Crystal; System; Theory; Remark; Lower limit of log10 of the uptake rate on Ru(0001) over that on TiO2 (350 °C); Upper limit of log10 of the uptake rate on Ru(0001) over that on TiO2 (350 °C)
bare Ru(0001) surface relative to amorphous TiO₂ with 4.1 OH nm⁻²; "initial uptake of tricarbonyl(trimethylenemethane)ruthenium after the inhibitor 3-hexyne (100 Pa; a layer with a one-molecule gap in each cell wherever it stays), P_prec = 10 Pa"; transition-state theory on rev-vdW-DF2//r²SCAN+rVV10 (no better than guessing on published processes); "this method missed its lab check on sticking probabilities; first steps on ideal surfaces, not a film's selectivity; one patch of a glass that a learned potential made; the limits are for a further step that takes 1 s or no time; this approach missed its lab check on selectivity; uptake on Ru(0001) is rough; uptake on TiO2 is rough"; -4.0; -1.5